According to MACE-MPA-0 (machine-learned potential), a neutral Al vacancy in Zr4GaAl (P4/mcc) (24-atom cell, from the pure elements) has a formation energy of 2.48 eV. At the PBEsol0 level, a neutral aluminum-on-phosphorus antisite defect (AlP) (next to 1 Al and 3 In) in InAlPAs (No. 160) (32 atoms/cell) (remark: doubtful) shows a calculated widest gap near the Fermi level of 0.248 eV, a net spin moment of the cell of 0.500 μB and a largest spin moment on one atom of 0.048 μB. According to DFT-r2SCAN, the (001) surface plane of V2Pt (No. 69) (t_film = 11.7 Å) has a surface energy of 3.46 J/m². At the DFT-r2SCAN level, Mg2OsRuO8 (No. 3) (remark: doubtful) shows a volume of 10.8 Å³ per atom.